Calculated properties

HSE06 run on cation-ordered orthorhombic zinc titanium nitride, (010) facet, 6.5-Å-thick slab finished: E_vac − E_CBM = 2.17 eV